Simulation summary

Task: estimate the r2SCAN result for an O atom (neighbours Zn at 1.96 Å (which has 5 O), Zn at 2.01 Å (4 O), In at 2.11 Å (5 O), Ga at 2.18 Å (5 O); 3.49 Å from the defect) at an O vacancy holding one H (charge 0; as H on metal; the missing O was bonded to 2 In, 1 Ga and 1 Zn; nearest metals Ga at 2.1 Å, In at 2.2 Å, Zn at 2.3 Å, In at 2.3 Å and Zn at 3.3 Å) in InGaZnO4 (amorphous) (remark: a learned potential made the glass; the structure isn't a minimum in HSE06; it may ionize in a larger cell; this form is never the stable one in HSE06).
Answer: net s spin on the atom (in its PAW sphere) 0.009 electrons and net p spin on the atom (in its PAW sphere) 0.061 electrons

Task: estimate the transition-state theory on ωB97M-V//r2SCAN+rVV10 result for the reaction O-[C3H9Si]* + WF6 → O-WF5* + [C3H9Si]F at a full inhibitor layer of (dimethylamino)trimethylsilane (bound by SiMe3(NMe2) + H* → SiC3H9* + C2H7N; 2.8 per nm²) on a-SiO2 with an OH site density of 4.1 sites/nm² (1.45 nm² slab cell, gas phase at 10 Pa) (remark: not checked against measurements; one patch of a glass that a learned potential made; the slab has a lower form; with estimated vibrations).
Answer: Arrhenius activation energy of the reaction from the adsorbed state (400 °C) 1.38 eV, log10 of the rate constant of the reaction from the adsorbed state in s⁻¹ (400 °C) 0.3, log10 of the reverse rate constant in s⁻¹ (400 °C) 1.4 and log10 of the reaction probability per collision (400 °C) -13.8

Task: estimate the harmonic transition-state theory on rev-vdW-DF2 result for Cl abstraction from Cp2ScCl* by AlH(CH3)2* yielding Cp2Sc* and AlH(CH3)2Cl* on the Al/Sc termination of Al3Sc(111) (remark: this method missed its lab check on barriers; the path may rise further; only an estimate, as no saddle converged; further bonds break past the saddle).
Answer: log10 of the forward rate constant in s⁻¹ (200 °C, per site at unit coverages) 6.0, log10 of the forward rate constant in s⁻¹ (300 °C, per site at unit coverages) 7.2, log10 of the forward rate constant in s⁻¹ (400 °C, per site at unit coverages) 8.0 and log10 of the backward rate constant in s⁻¹ (300 °C, per site at unit coverages) 8.0

Q: What does PBEsol ΔSCF on r2SCAN+rVV10 geometries give for an O atom (bonded to H and S) of intact adsorbed MeSO3H on pristine molybdenum (110) substrate (surface coverage 0.89 nm⁻²) (remark: its lab check passed, but had no case like this; at best metastable, as a reacted form is lower)?
A: The core-level O 1s binding energy (from the Fermi level, calibrated to one measured line) is 533.76 eV.

Q: What does r2SCAN give for monoclinic (P21/c) Hf0.5Zr0.5O2 with Y on 6.25% of the cation sites and compensating vacancies on 1.56% of the O sites (clamped to the polar phase's (111) plane at +3% biaxial strain, in its own lowest orientation, one quasi-random Hf15Zr15Y2O63 cell) (remark: not checked against measurements)?
A: The energy relative to the polar Pca21 film is -41.2 meV per formula unit.

Q: What does vdW-DF2 give for MeSO3H adsorbed on TiN(111), with a full layer of O in the places of the next N (coverage 1.08 per nm², reacted: split into CH3SO3 (on Ti) and H (on O), 1 O-H bond opened) (remark: not checked against measurements; an idealized termination; other products may be lower)?
A: The reactive adsorption energy from the gas (negative if exothermic) is -2.02 eV.

Task: estimate the LAK on r2SCAN geometries result for an O atom (bonded to 1 In, 1 Ga and 1 Zn; 2.61 Å from the defect) at interstitial H (charge +1; as a hydroxyl; nearest metals Zn at 2.5 Å, Zn at 2.6 Å, In at 2.7 Å, In at 2.8 Å and Ga at 2.9 Å) in amorphous In-Ga-Zn oxide (In:Ga:Zn = 1:1:2) (remark: such values missed their lab check; a learned potential made the glass; includes a lasting rearrangement of the glass).
Answer: quadrupole coupling C_Q of ¹⁷O 5.16 MHz

Task: estimate the HSE06 result for a H interstitial in β-Ga2O3 (space group C2/m, #12) (charge state +1).
Answer: distance from H to Ga (the 3rd nearest Ga) 2.48 Å, stretching force constant between H and Ga (the 3rd nearest Ga) 2.1 eV/Å², distance from H to Ga (the 4th to 5th nearest Ga) 2.51 Å and stretching force constant between H and Ga (the 4th to 5th nearest Ga) 2.4 eV/Å²

Task: estimate the r2SCAN ΔSCF on r2SCAN+rVV10 geometries result for a surface Ga atom (bonded to 3 As, and to C of the adsorbate; 0.1 Å below the adsorbate-free surface's top heavy atom) beside reacted ZnEt2 (split into C2H5Zn (on As) and C2H5 (on Ga)) on bare GaAs(110) (coverage 0.74 per nm²) (remark: its lab check passed, but had no case like this; its calibration, in a metal, may not carry over; other products may be lower).
Answer: core-level Ga 2p3/2 binding energy (from the vacuum level of the adsorbate-free surface, calibrated to one measured line) 1121.46 eV

Task: estimate the r2SCAN+rVV10 result for tBuNH2 adsorbed on bare Co(0001) (coverage 1.19 per nm², intact) (remark: this method missed its lab check).
Answer: adsorption energy (negative if bound) -1.27 eV

Q: What does HSE06 give for w-ZnO with 12.5% In and 6.25% compensating vacancies on the cation sublattice (unstressed, disorder represented by a single Zn39In6O48 quasirandom cell) (remark: not checked against measurements)?
A: The electromechanical coupling kt² is 10.8 %.

Task: estimate the transition-state theory on ωB97M-V//r2SCAN+rVV10 result for bis(ethylcyclopentadienyl)ruthenium adsorbed on a full inhibitor layer of aniline (bound by aniline + OH* → C6H6N* + H2O; 3.9 per nm²), less one molecule per cell, on a-Ta2O5 with an OH site density of 4.7 sites/nm² (lateral cell area: 1.27 nm²) (remark: not checked against measurements; crowded by its periodic images; one patch of a glass that a learned potential made; the slab has a lower form; with estimated vibrations).
Answer: Arrhenius activation energy of molecular desorption (250 °C) 0.72 eV, log10 of the rate constant of molecular desorption in s⁻¹ (150 °C) 9.6, log10 of the rate constant of molecular desorption in s⁻¹ (250 °C) 11.3 and log10 of the rate constant of molecular desorption in s⁻¹ (350 °C) 12.4

Q: What does PBE0-D3(BJ)//ωB97X-D3(BJ) give for the gas-phase dissociative ionization e⁻ + TaCl3(OEt) → TaCl2(OEt) + Cl⁺ + 2 e⁻ (remark: not checked against measurements)?
A: The thermochemical threshold energy at 0 K is 17.34 eV.

Q: What does PBEsol ΔSCF on r2SCAN+rVV10 geometries give for a Br atom (bonded to Hf, and to 2 Cu of the surface; one of 2 alike) of intact adsorbed HfBr4 on pristine copper (111) substrate (surface coverage 1.14 nm⁻²) (remark: not checked against measurements)?
A: The core-level Br 3d5/2 binding-energy shift (relative to Br bonded to Hf in gaseous HfBr4, after adding the adsorbate-free surface's work function) is -2.21 eV.

Q: What does rev-vdW-DF2 on r2SCAN+rVV10 geometries give for the reaction Si-H + NH3 → Si-NH2 + H2 of one molecule with one Si-H bond in a-SiN:H ([H] = 20 at.%, cell composition Si44N62H26) (one representative 1.46 Å bond, attacked Si coordinated by 1 H and 3 N, leaving H by 1 Si) (remark: the same calculation in r2SCAN+rVV10 missed its lab check on reaction energies; the glass is a bond-switching model)?
A: The reaction energy (from the free gas and the empty glass, with the by-product removed to the gas, negative if favourable) is -0.37 eV.

Q: What does transition-state theory on ωB97M-V//r2SCAN+rVV10 give for the reaction NH3(g) → NH2* + H* (dissociative adsorption; NH2 goes to the Ga atom and H to the N atom) at two bonded surface atoms (bare Ga and bare N) on adsorbate-free GaN(10-10) with one Al incorporated in the top layer at the closest like site not bonded to the reaction center (1.32 nm² slab cell) (remark: r2SCAN+rVV10 missed its lab check on barriers; a higher saddle may lie on the way; the adsorbed state is at another site)?
A: The log10 of the rate constant of crossing the barrier in s⁻¹ (from the adsorbed state, 700 °C) is 7.4, the log10 of the rate constant of crossing the barrier in s⁻¹ (from the adsorbed state, 900 °C) is 8.4 and the log10 of the rate constant of crossing the barrier in s⁻¹ (from the adsorbed state, 1100 °C) is 9.1.

Task: estimate the RPBE result for L10 PtZn (space group P4/mmm, #123) (remark: not checked against measurements).
Answer: Fermi surface area summed over both spins 27.8 Å⁻², mean Fermi velocity 11.6 ×10⁵ m/s and density of states at the Fermi level 0.236 states/(eV atom)

Q: What does r2SCAN give for wurtzite Ga0.75Sc0.25N doped with 16.7% In on the cation sites (zero stress, one Ga28Sc12In8N48 SQS supercell, coherent switching path through the planar layered-hexagonal structure) (remark: the same calculation in r2SCAN+rVV10 missed its lab check; real films switch at far lower fields)?
A: The intrinsic coercive field from the path's steepest slope (forward) is 24.1 MV/cm and the intrinsic coercive field from the path's steepest slope (backward) is 24.4 MV/cm.

Task: estimate the r2SCAN result for the Σ5 (790)/(11 -3 0)[001] asymmetric tilt grain boundary in bcc W (remark: this method missed its lab check).
Answer: grain boundary energy 2.915 J/m² and excess volume per area 0.32 Å

Task: estimate the r2SCAN+rVV10 result for a parallel bilayer of WS2 in AbA AbA stacking (at +4% biaxial strain, sites lettered from the bottom, anions in capitals) (remark: not checked against measurements).
Answer: energy relative to AbA BcB stacking 74.82 meV per unit cell and interlayer spacing between the facing atomic planes 3.730 Å

Task: estimate the r2SCAN on HSE06 geometries result for an Y atom occupying a Hf lattice site in monoclinic HfO2 (space group P21/c, #14) (charge 0, spin 1/2, about C1 symmetry, nucleus: O with 2 Hf at 2.14 to 2.16 Å and 1 Y at 2.37 Å, with the most spin) (remark: a lower, rearranged state exists).
Answer: quadrupole coupling eQVzz/h of ¹⁷O -11.3 MHz and net spin on the atom (in its Voronoi cell) 0.642 electrons

Task: estimate the harmonic transition-state theory on optB88-vdW//rev-vdW-DF2 result for the reaction Ir(cyclo[CH2CHCHCHCHCH])(EtCp)* → Ir(EtCp)* + cyclo[CH2CHCHCHCHCH]* on Ir(211) (remark: the same calculation in rev-vdW-DF2 missed its lab check on barriers; close to its periodic image, so may depend on the cell's size; an earlier saddle may be higher).
Answer: log10 of the forward rate constant in s⁻¹ (200 °C) 11.9, log10 of the forward rate constant in s⁻¹ (300 °C) 12.0, log10 of the forward rate constant in s⁻¹ (400 °C) 12.1 and log10 of the backward rate constant in s⁻¹ (300 °C, per site at unit coverages) 5.7

Task: estimate the ωB97M-V/C-PCM//B3LYP-D4 result for the aqueous reaction SiH(OH)(NH2)(SiH3) + H2O → Si(OH)2(NH2)(SiH3) + H2 (undissociated molecules at 1 mol/L in pure water, no explicit solvent) (remark: checked against only a few measurements).
Answer: Gibbs energy of reaction at 25 °C -93.8 kJ/mol

Q: What does r2SCAN-D4//ωB97X-D3(BJ) give for the reactant complex of the gas-phase oxidative addition Ir(EtCp) + CH3OH → IrH(CH3O)(EtCp) (S = 1) (remark: not checked against measurements; strong spin-orbit coupling is left out)?
A: The enthalpy at 298 K relative to the separated reactants is -102.6 kJ/mol.

Task: estimate the ωB97X-D3(BJ) result for gaseous Pt(CO)3(PH3) (name: tricarbonyl(phosphine)platinum).
Answer: zero-point energy 1.399 eV

Q: What does rev-vdW-DF2//r2SCAN+rVV10 give for the reaction MoO2Cl2 → MoO2Cl* + Cl* (dissociative adsorption) on bare rutile SnO2(110) (1.29 nm² slab cell) (remark: not checked against measurements; sensitive to the slab's thickness)?
A: The adsorption energy before reaction (negative if bound) is -1.62 eV, the reaction energy (from the separated reactants to the product) is -1.94 eV and the reaction energy (from the separated reactants to the product, at the best site found) is -2.68 eV.

Q: What does rev-vdW-DF2 give for EtCpH adsorbed on Ru/Si-terminated CsCl-type RuSi(110) (EtCpH: 1-ethylcyclopentadiene)?
A: The shortest bond from adsorbate C to surface Ru is 2.29 Å and the longest C-C bond length within the adsorbate is 1.53 Å.

Task: estimate the HSE06 on r2SCAN+rVV10 geometries result for HfO2 in the monoclinic P21/c phase, Gd substituting on 3.12% of cation sites and F on 1.56% of anion sites (unstressed, disorder represented by a single Hf31GdO63F quasirandom cell) (remark: not checked against measurements).
Answer: energy relative to the polar Pca21 phase -64.9 meV per formula unit

Q: What does ωB97M-V/SMD//B3LYP-D4 with 12 explicit outer waters give for [Si(C4H3O6)(OH)3]²⁻ in aqueous solution (trigonal bipyramidal, singlet, ligand bound by 1 alcohol O and 1 carboxyl O, protonated at alcohol O; ligand, in any protonation state: L-tartrate)?
A: The total intrinsic atomic orbital charge on the outer waters is -0.51 e.

Q: What does r2SCAN-D4/SMD//B3LYP-D4 with no outer waters and a literature proton hydration energy give for the aqueous half-reaction [Cu(C2O4)2(H2O)]²⁻ + e⁻ ⇌ [Cu(C2O4)2]³⁻ + H2O (ligand, in any protonation state: oxalate) (remark: the same calculation in ωB97M-V/SMD missed its lab check; the method's mean absolute error on like measurements is 0.26 V)?
A: The standard reduction potential vs SHE is -0.87 V.

Task: estimate the r2SCAN result for an O atom (bonded to 1 In, 1 Ga and 2 Zn; 2.81 Å from the defect) at an O vacancy (charge +2; the missing O was bonded to 1 In and 3 Zn; nearest metals Zn at 2.2 Å, In at 2.4 Å, Zn at 2.8 Å, Ga at 3.0 Å and Zn at 3.0 Å) in amorphous oxide with a metal composition of In:Ga:Zn = 1:3:6 (remark: not checked against measurements; a learned potential made the glass; without the cell's charged background, about 0.2 eV higher per unit of positive charge; with the core hole its sign may differ).
Answer: initial-state O 1s binding-energy shift (relative to its element's mean in the defect-free film) 0.04 eV and initial-state O 1s binding-energy shift (relative to the same atom without the defect) 0.23 eV

Task: estimate the r2SCAN-D4//ωB97X-D3(BJ) result for the gas-phase dissociative ionization e⁻ + 4-ClC6H4NH2 → C6H6N (SMILES Nc1cc[c]cc1) + Cl⁺ + 2 e⁻ (parent molecule: 4-chloroaniline).
Answer: thermochemical threshold energy at 0 K 17.08 eV